Calculated properties

[LAK on r2SCAN geometries] amorphous In-Ga-O with In:Ga = 3:1, O atom (bonded to 4 In; 3.00 Å from the defect) at an O vacancy (charge 0; the missing O was bonded to 4 In; nearest metals In at 1.7 Å, In at 2.3 Å, In at 2.6 Å, In at 2.7 Å and Ga at 2.9 Å) (remark: such values missed their lab check; a learned potential made the glass; it may ionize in a larger cell): ¹⁷O quadrupolar coupling constant C_Q = 2.74 MHz
[LAK on r2SCAN geometries] amorphous Ga-Zn-O with Ga:Zn = 1:1, O atom (bonded to 2 Ga and 1 Zn; 3.59 Å from the defect) at interstitial H (charge -1; as a hydroxyl; nearest metals Zn at 2.4 Å, Ga at 2.5 Å, Ga at 2.6 Å, Zn at 2.7 Å and Ga at 3.0 Å) (remark: such values missed their lab check; a learned potential made the glass; metals trap two of the electrons; includes a lasting rearrangement of the glass): ¹⁷O quadrupolar coupling constant C_Q = 4.79 MHz
[LAK on r2SCAN geometries] amorphous In-Ga-Zn-O (In:Ga:Zn = 3:2:1), O atom (bonded to 2 In and 2 Ga; 3.13 Å from the defect) at an O vacancy holding one H (charge +1; as H on metal; the missing O was bonded to 1 In, 1 Ga and 1 Zn; nearest metals Ga at 1.8 Å, In at 2.1 Å, Zn at 2.3 Å, Ga at 3.1 Å and In at 3.7 Å) (remark: such values missed their lab check; a learned potential made the glass): ¹⁷O quadrupolar coupling constant C_Q = -2.89 MHz
[LAK on r2SCAN geometries] amorphous In-Zn-O with In:Zn = 1:2, O atom (bonded to 4 Zn; 2.81 Å from the defect) at an O vacancy (charge 0; the missing O was bonded to 3 In and 2 Zn; nearest metals Zn at 1.6 Å, In at 1.9 Å, In at 2.4 Å, Zn at 2.4 Å and In at 2.7 Å) (remark: such values missed their lab check; a learned potential made the glass; includes a lasting rearrangement of the glass): ¹⁷O quadrupolar coupling constant C_Q = -2.92 MHz
[LAK on r2SCAN geometries] amorphous In-Ga oxide (In:Ga = 2:1), O atom (bonded to 4 In at 2.16 to 2.34 Å), defect-free, quenched sample 8 (remark: such values missed their lab check; a learned potential made the glass): ¹⁷O quadrupolar coupling constant C_Q = 1.34 MHz
[HSE06 on r2SCAN geometries] amorphous In-Ga-Zn-O (In:Ga:Zn = 1:1:4), O atom (bonded to 1 Ga and 3 Zn; 3.33 Å from the defect) at an O vacancy with one H 4.2 Å away (charge -1; as H on metal; the missing O was bonded to 4 Zn; the metals nearest to the vacant site are Zn at 1.5 Å, Zn at 1.7 Å, In at 2.1 Å, Zn at 2.7 Å and Zn at 3.3 Å) (remark: such values missed their lab check; a learned potential made the glass; it may ionize in a larger cell; metals trap two of the electrons, and in HSE06 such forms are almost never as stable as charge +1): ¹⁷O quadrupolar coupling constant C_Q = 2.97 MHz
[LAK on r2SCAN geometries] amorphous In-Ga-O with In:Ga = 1:2, O atom (of a hydroxyl; neighbours In at 2.17 Å (which has 5 O), In at 2.19 Å (6 O); H at 0.979 Å; 0.98 Å from the defect) at an O vacancy holding two H (charge +2; as one H on metal and a hydroxyl; the missing O was bonded to 2 Ga; nearest metals Ga at 1.8 Å, Ga at 2.0 Å, Ga at 2.7 Å, In at 3.3 Å and In at 3.5 Å) (remark: such values missed their lab check; a learned potential made the glass; the sign means little, as η is near 1): ¹⁷O quadrupolar coupling constant C_Q = -5.54 MHz, EFG asymmetry parameter η = 0.72
[HSE06 on r2SCAN geometries] amorphous In-Ga-Zn-O (In:Ga:Zn = 2:3:1), O atom (bonded to 1 In, 1 Ga and 1 Zn; to 2 In, 1 Ga and 1 Zn without the defect; 3.46 Å from the defect) at an O vacancy (charge +2; the missing O was bonded to 3 In and 1 Ga; nearest metals In at 2.4 Å, In at 2.4 Å, In at 2.5 Å, Ga at 2.6 Å and Ga at 2.6 Å) (remark: such values missed their lab check; a learned potential made the glass; includes a lasting rearrangement of the glass): ¹⁷O quadrupolar coupling constant C_Q = -4.91 MHz
[HSE06 on r2SCAN geometries] amorphous In-Zn-O with In:Zn = 5:1, O atom (bonded to 4 In; 3.11 Å from the defect) at an O vacancy (charge 0; the missing O was bonded to 3 In and 1 Zn; nearest metals In at 2.0 Å, In at 2.2 Å, In at 2.5 Å, Zn at 3.3 Å and In at 3.5 Å) (remark: such values missed their lab check; a learned potential made the glass; it may ionize in a larger cell): ¹⁷O quadrupolar coupling constant C_Q = 3.40 MHz
[r2SCAN with semicore states] amorphous In-Ga-O with In:Ga = 1:1, O atom (bonded to 1 In and 2 Ga at 1.84 to 2.10 Å), defect-free, melt-quenched sample 7 (remark: such values missed their lab check; a learned potential made the glass): ¹⁷O quadrupolar coupling constant C_Q = 4.69 MHz
[r²SCAN] amorphous In-Zn oxide (In:Zn = 1:5), O atom (bonded to 4 Zn; 3.10 Å from the defect) at an O vacancy (charge 0; the missing O was bonded to 4 Zn; nearest metals Zn at 1.6 Å, Zn at 1.7 Å, Zn at 1.8 Å, Zn at 2.5 Å and In at 3.0 Å) (remark: such values missed their lab check; a learned potential made the glass; it may ionize in a larger cell): ¹⁷O quadrupolar coupling constant C_Q = 3.59 MHz, EFG asymmetry parameter η = 0.33
[r²SCAN] amorphous In-Ga-Zn oxide (In:Ga:Zn = 5:1:6), O atom (bonded to 3 In and 1 Zn; 2.93 Å from the defect) at an O vacancy holding two H (charge 0; as one H on metal and a hydroxyl; the missing O was bonded to 2 In and 1 Ga; nearest metals Ga at 1.9 Å, In at 2.3 Å, In at 2.5 Å, Zn at 3.2 Å and Zn at 3.8 Å) (remark: such values missed their lab check; a learned potential made the glass; it may ionize in a larger cell): ¹⁷O quadrupolar coupling constant C_Q = 3.78 MHz, EFG asymmetry parameter η = 0.57